DFT results

DFT-PBEsol gives L10 PdNi (superlattice, 1/1 stacking) a resistivity times mean free path, ρλ (mean over directions) of 4.437 10⁻¹⁶ Ω m², a resistivity times mean free path, ρλ (in the basal plane) of 4.373 10⁻¹⁶ Ω m² and a resistivity times mean free path, ρλ (along c) of 4.570 10⁻¹⁶ Ω m². DFT-PBE gives IrCo (space group No. 164) (superlattice, 3/3 stacking) a resistivity times mean free path, ρλ (mean over directions) of 5.549 10⁻¹⁶ Ω m², a resistivity times mean free path, ρλ (in the basal plane) of 4.709 10⁻¹⁶ Ω m² and a resistivity times mean free path, ρλ (along c) of 8.628 10⁻¹⁶ Ω m².